Crystal, Symmetry, System, Functional, Remark, Result, expt.
wurtzite aluminum antimonide, -, "(101̄0) surface plane, 3.8 Å thick layer", PBE0@PBE, -, E_vac − E_CBM 2.70 eV, "AlSb (zincblende, F-43m): electron affinity = 3.65 eV"
K₂PdC₂, "P3̄m1, No. 164", "neutral point defect V_C, 30-site supercell", MS2, -, computed electronic gap between occupied and empty levels 0.656 eV, -
HfSTe, P3m1, -, PBE+D3(BJ), -, DOS within ~0.2 eV of EF 0.222 states/eV per atom; average vF 3.876 10⁵ m/s, -
WMo₂C₃, "P6̄m2, No. 187", "(112̄0) surface plane, 4.3 Å thick layer", r²SCAN+SOC, -, work function 4.35 eV, -
Ta₃CrTe₃Se₅, -, freestanding sheet, DFT (LDA), -, magnetization M 0.10 μB/atom, -
beta-Ge3N4, P63/m, "(0001) surface, 4.6 Å film", DFT (PBEsol), -, IP 6.14 eV, -
Ti₄VCrC₄, "C2/m, No. 12", -, DFT (LDA), -, DOS within ~0.4 eV of EF 0.550 states/eV per atom, -
SrCu₂O₃, "Pmmn, No. 59", "(100) surface plane, 8.0 Å thick layer", DFT (r2SCAN), -, IP 4.31 eV, -
Y₃GaSc₆N₁₀, "Pm, No. 6", -, DFT (PBEsol), -, mean Y–neighbor distance (6 nearest neighbors) 2.340 Å; mean Ga–neighbor distance (6 nearest neighbors) 2.285 Å, -
Mg₆SSe₂Te₃, "Cm, No. 8", -, HSE06@PBE, -, computed band gap 2.60 eV, -
manganese(II) chloride, "Ccce, No. 68", "point defect In_Mn, site fraction 1/8", PBE+D3(BJ), -, lattice parameter a 5.502 Å; b-axis length 5.503 Å; cell parameter along the c axis 10.26 Å; mean distance between the dopant and its 4 nearest neighbours 2.597 Å; volumetric strain based on volume per atom 3.843 %, -
Au₂AgSn, "Cmcm, No. 63", "(001) surface plane, 4.9 Å thick layer", optB88-vdW, doubtful, DOS within ~0.2 eV of EF 0.396 states/eV per atom, -
MgZn₂O₃, "Cm, No. 8", -, SevenNet-0 (machine-learned potential), -, E_f -1.87 eV/atom, -
Nb2S5, C2, -, HSE06+D3(BJ), -, computed band gap 1.22 eV, -
Cd₂MgSe₃, "I4̄m2, No. 119", "(100) surface plane, 4.3 Å thick layer", DFT (LDA), -, IP 6.05 eV, -
Si₅C, "I4̄m2, No. 119", "neutral point defect V_C, 54-atom supercell, Si-rich conditions", DFT (PBEsol), doubtful: the reference from which the result counts may be unsound, ΔEf 1.80 eV, -
RhCoAl₂, "P4/mmm, No. 123", "point defect Ni_Co, with 12.5% nickel", DFT (PBE), -, lattice parameter a 2.947 Å; cell parameter along the c axis 5.818 Å; mean distance between the dopant and its 8 nearest neighbours 2.514 Å; volumetric strain based on volume per atom 0.288 %, -
Ag3Sb, Pmm2, "Mg substituting for Ag (site 3 of 3), 8.33% Mg", DFT (PBEsol), -, DOS within ~0.4 eV of EF 0.294 states/eV per atom, -
orthorhombic chromium arsenide, -, "(010) surface plane, 7.2 Å thick layer", DFT (r2SCAN), -, magnetization M 1.50 μB/atom, -
ordered Sn₀.₇₅Si₀.₂₅C, "P4̄3m, No. 215", "neutral point defect Sn_Si, 32-atom supercell, elemental reference states", vdW-DF-C09, doubtful: it includes the strain energy of another functional's geometry, ΔEf 2.44 eV, -
Ca₂AsH, "P4/mmm, No. 123", -, DFT (PBE), -, computed largest eigenvalue gap in the neighborhood of the Fermi level 0.214 eV; computed electronic gap between occupied and empty levels 0.000 eV, -
CoNiAl₂, "P2₁, No. 4", -, r²SCAN+rVV10, -, DOS within ~0.2 eV of EF 0.732 states/eV per atom, -
TiNbO₄, "P4̄2₁m, No. 113", -, DFT (r2SCAN), doubtful: it includes the strain energy of another functional's geometry, E_f -3.04 eV/atom, -
Hf₂ZrS₄Se₂, "C2/m, No. 12", "freestanding sheet, layer count 1", vdW-DF-cx, -, E_vac − E_CBM 5.12 eV, -